When Ag3OsF8 (space group P2) is calculated with r2SCAN+rVV10 shifted to the HSE06 gap, the index of refraction at 589 nm along a principal axis tilted 29° from a is 1.87, the refractive index at 589 nm at 48° to the c axis is 2.14 and the b-axis refractive index at 589 nm is 2.39.